r²SCAN gives Ca2Zn4InGa3 (P-4m2, tetragonal) a ρ × λ (worst axis) of 15.9 ×10⁻¹⁶ Ω m².